B3LYP-D4/C-PCM gives the first transition state in the aqueous cleavage of the Ge-Ge bond of Ge(OH)3-GeH3 (a cluster model of germanium) by F⁻ with NH4⁺ (3 further explicit waters, etchant at 1 mol/L, its parts already together, associative path; at this point: Ge-F forms) a Ge-Ge distance (bond to the leaving group) of 2.429 Å, a magnitude of the imaginary frequency of 53 cm-1, a Ge-F distance (forming bond) of 2.363 Å and an angle between the forming bond and the bond to the leaving group of 80 degrees. B3LYP-D4/C-PCM gives the first transition state in the aqueous cleavage of the Ge-Ge bond of Ge(GeH3)(OH)2-GeH3 (a cluster model of germanium) by water (6 further explicit waters, in pure water, direct path with no adduct; at this point: Ge-O forms, Ge-Ge breaks and H transfer) a Ge-Ge distance (bond to the leaving group) of 3.406 Å, a magnitude of the imaginary frequency of 50 cm-1, a Ge-O distance (forming bond) of 1.831 Å and an angle between the forming bond and the bond to the leaving group of 170 degrees.